First-principles data

With r2SCAN + T-matrix, we obtain for Y on Si's site in 3C-SiC (space group F-43m) (charge +1, 2 unpaired electrons) (remark: not checked against measurements; the defect's scattering is probably a little low; a charged defect's resonance can depend on the cell's size; leaves out scattering by the defect's spin or reorientation) a lowest phonon scattering resonance frequency (sharp or broad) from phase-shift analysis of 2.8 THz.